Simulation summary

According to DFT-PBEsol, orthorhombic VFe$_{2}$Ni$_{9}$ (Immm, orthorhombic) has a formation enthalpy of -0.1 eV atom⁻¹.
At the DFT-HSE06 level, triclinic WPt (P-1, triclinic) (remark: doubtful: it includes the strain energy of another functional's geometry) shows a formation enthalpy of -0.2 eV atom⁻¹.
According to DFT-r2SCAN, trigonal TaVCSi (P-3m1, trigonal) has a formation enthalpy of -0.6 eV atom⁻¹.
At the MACE-MPA-0 (machine-learned potential) level, hexagonal monocalcium aluminate (P6$_{3}$22, hexagonal) shows a formation enthalpy of -3.1 eV atom⁻¹. Experimentally, CaAl2O4 (monoclinic, P21/c) has a formation enthalpy of -2323 kJ/mol.
According to DFT-PBEsol, tetragonal cobalt disilicide (I4/mcm, tetragonal) has a formation enthalpy of -0.5 eV atom⁻¹. In experiments on CoSi2 (Fm-3m), the formation enthalpy is -100 kJ/mol.
At the DFT-r2SCAN level, tetragonal TiCuSi$_{2}$ (P4/nmm, tetragonal) shows a formation enthalpy of -0.4 eV atom⁻¹.
At the DFT-PBEsol level, Nb2Ti3Ir (R-3m) shows a formation enthalpy of -0.3 eV atom⁻¹.
At the PET-MAD-S 1.6 (machine-learned potential) level, trigonal In$_{6}$P$_{3}$As$_{2}$Sb (P3m1, trigonal) shows a formation enthalpy of -0.3 eV atom⁻¹.
At the DFT-r2SCAN level, monoclinic SrCa$_{5}$Se$_{6}$ (C2/m, monoclinic) shows a formation enthalpy of -2.3 eV atom⁻¹.
At the DFT-PBEsol level, orthorhombic Cu$_{2}$GeO$_{3}$ (Imm2, orthorhombic) shows a formation enthalpy of -0.9 eV atom⁻¹.
At the DFT-HSE06 level, tetragonal Cu$_{2}$CdSnTe$_{4}$ (I-42m, tetragonal) (remark: doubtful: it includes the strain energy of another functional's geometry) shows a formation enthalpy of -0.3 eV atom⁻¹.
According to DFT-r2SCAN, rhombohedral Ba$_{2}$FeLi (R3m, rhombohedral) has a formation enthalpy of 0.4 eV atom⁻¹.
At the DFT-HSE06 level, hexagonal PdAgN$_{2}$ (P6$_{3}$/mmc, hexagonal) shows a formation enthalpy of 1.3 eV atom⁻¹.
According to rSCAN, SbVO4 (I41/amd) (remark: doubtful: it includes the strain energy of another functional's geometry) has a formation enthalpy of -2.0 eV atom⁻¹.
According to DFT-r2SCAN, Sc2SbBi (P63/mmc) has a formation enthalpy of -1.0 eV atom⁻¹.
According to DFT-r2SCAN, Ca2Pd3Al (R-3m) has a formation enthalpy of -0.8 eV atom⁻¹.
According to DFT-HSE06, tetragonal SrMgGaGe$_{2}$ (I-4m2, tetragonal) has a formation enthalpy of -0.4 eV atom⁻¹.
According to DFT (LDA), ZrTiSi2 (P21/m) (remark: doubtful: it includes the strain energy of another functional's geometry) has a formation enthalpy of -0.9 eV atom⁻¹.
According to MACE-MPA-0+D3(BJ) (machine-learned potential), CsNaCl2 (P4/nmm) has a formation enthalpy of -2.1 eV atom⁻¹.
At the TM level, monoclinic Li$_{2}$HfBr$_{2}$I$_{4}$ (C2/m, monoclinic) shows a formation enthalpy of -1.3 eV atom⁻¹.
According to DFT-r2SCAN, tetragonal SnNb$_{2}$GaSb$_{2}$ (P-4m2, tetragonal) has a formation enthalpy of -0.3 eV atom⁻¹.
According to BLYP, tetragonal HfMoSn (I4/mmm, tetragonal) has a formation enthalpy of -0.1 eV atom⁻¹.
According to DFT-PBEsol, trigonal InGa$_{5}$Sb$_{5}$As (P3m1, trigonal) has a formation enthalpy of -0.1 eV atom⁻¹.
According to DFT-r2SCAN, rhombohedral InAl$_{4}$P$_{2}$Sb$_{3}$ (R3m, rhombohedral) has a formation enthalpy of -0.3 eV atom⁻¹.